At the r2SCAN molecular dynamics level, the recoil ejection of TiH from the surface of initially bare TiN(100), then modified (added H: 2.8 per nm²) (kick along the outward normal to the group TiH as a whole, which has 5 Ti-N bonds to the surface and whose Ti lies 1.74 Å below the highest atom, 0.71 nm² cell at 0 K, one trajectory after a recoil of 8.873 eV) shows a magnetic moment within the TiH's atomic spheres (at 8.8 fs) of 0.00 μB, a magnetic moment within the TiH's atomic spheres (at 19.3 fs) of 0.72 μB, a magnetic moment within the TiH's atomic spheres (at 29.8 fs) of 1.24 μB, a magnetic moment within the TiH's atomic spheres (at 44.8 fs) of 1.59 μB, a magnetic moment within the TiH's atomic spheres (at 64.3 fs) of 1.95 μB and a magnetic moment within the TiH's atomic spheres (at 91.3 fs) of 2.01 μB.